Computed values

- hexafluoroacetylacetone (enol) adsorbed on Ir(111), with a quarter layer of O in fcc hollows (2×2), associative (non-dissociative) adsorption at 0.98 nm⁻²: rev-vdW-DF2 (remark: not checked against measurements; a bond of the surface opens) E_ads (negative for stable adsorption) -1.37 eV
- 1,3-cyclohexadiene adsorbed on α-cristobalite SiO2(101) with 4.9 single silanols per nm², associative (non-dissociative) adsorption at 0.61 nm⁻²: HSE06-D3//r²SCAN+rVV10 (remark: the same calculation in r2SCAN+rVV10 missed its lab check) E_ads (negative for stable adsorption) -0.64 eV
- H₂S adsorbed on hydroxylated wurtzite ZnO(0001) with 5.6 bridging OH per nm², associative (non-dissociative) adsorption at 0.92 nm⁻²: ωB97M-V//r²SCAN+rVV10 (remark: not checked against measurements; the slab has an unscreened polarization field; at best metastable, as a reacted form is lower in r2SCAN+rVV10; a bond of the surface opens) E_ads (negative for stable adsorption) -0.38 eV
- GaMe3 adsorbed on amorphous Si3N4 with 4.3 NH2 and 4.3 NH per nm², associative (non-dissociative) adsorption at 0.86 nm⁻²: HSE06-D3//r²SCAN+rVV10 (remark: not checked against measurements; one small patch, and a learned potential made the glass; the surface is metastable, as it has a lower form) E_ads (negative for stable adsorption) -1.38 eV
- CH₃ adsorbate on non-crystalline HfO₂ with an areal density of 6.7 OH groups per nm², associative (non-dissociative) adsorption at 0.84 nm⁻²: r²SCAN+rVV10 (remark: not checked against measurements; one small patch, and a learned potential made the glass) E_ads (negative for stable adsorption) -0.22 eV
- atomic H adsorbed on Ge(110), with one H on each top Ge atom, coverage 0.74 per nm²: ωB97M-V//r²SCAN+rVV10 (remark: not checked against measurements; at best metastable, as a reacted form is lower in r2SCAN+rVV10; a bond of the surface opens) E_ads (negative for stable adsorption) -0.97 eV, E_ads (vs. ½ H₂) 1.38 eV
- NH₃ on Rh(111) with 6.0 preadsorbed N atoms per nm², supercell area of 1.01 nm²: r²SCAN+rVV10//rev-vdW-DF2 (remark: the same calculation in rev-vdW-DF2 missed its lab check on clean surfaces; the layer has a lower arrangement that the search missed; the slab's lower magnetic state isn't used) adsorption energy (negative values indicate binding) -1.54 eV, adsorption energy difference from the bare surface (positive if weaker) -0.28 eV
- adsorbed C₂H₂ on the Si-terminated (011) surface of MnP-type RhSi (axis convention b < a < c): optB88-vdW//rev-vdW-DF2 (remark: the same calculation in rev-vdW-DF2 missed its lab check) adsorption energy (negative values indicate binding) -2.14 eV, formation energy ΔEf with respect to gaseous CH₄ and H₂ 2.29 eV
- GeH4 adsorbed on hydroxylated α-Al2O3(0001), with 15.3 bridging OH per nm², coverage 0.73 per nm², intact: RPBE-D3//r²SCAN+rVV10 (remark: not checked against measurements) E_ads (negative for stable adsorption) -0.32 eV
- WCl₅ on NH-terminated TiN(111), with 1 ML NH in the next-layer N sites, associative (non-dissociative) adsorption at 1.08 nm⁻²: rev-vdW-DF2 (remark: not checked against measurements; an idealized termination) E_ads (negative for stable adsorption) -1.41 eV
- benzene adsorbed on Ru(0001), with a full layer of H in fcc hollows, coverage 0.99 per nm², intact: r²SCAN+rVV10 (remark: not checked against measurements) E_ads (negative for stable adsorption) -0.57 eV
- MoI₄ adsorbate on Mo₅Si₃(110), Si-terminated: r²SCAN+rVV10//rev-vdW-DF2 (remark: the same calculation in rev-vdW-DF2 missed its lab check; some starts fell apart, so it may be short-lived) adsorption energy (negative values indicate binding) -3.50 eV, formation energy referenced to solid Mo and gas-phase HI and H₂ -4.86 eV